Calculated properties

compound, space group, method, V/N [Å^3/atom]
PtNi, R-3m, WC, 13.1